Simulation summary

When Cl substituting for Co at the coincidence interface of B20 CoSi(001) with Ti(0001) (most stable site, one solute atom per 1.15 nm², matched at 6:15 surface cells, rotated by 0°, Ti strained by 3.4% and -0.5%) is calculated with r2SCAN meta-GGA (remark: an idealized interface, with no sites tried inside the Ti; the partner has distorted; r2SCAN probably overstates its magnetism; a lower, rearranged form isn't counted; the host has moments that may be an artifact; the interface was relaxed in a higher electronic state), the nearest Ti neighbour distance from the Cl solute is 2.27 Å, the nearest Si neighbour distance from the Cl solute is 2.95 Å, the Bader partial charge of the Cl impurity atom is -1.18 e, the Hirshfeld spin moment of the Cl solute is 0.00 Bohr magnetons and the V_Vor(Cl solute) is 14.3 Å^3.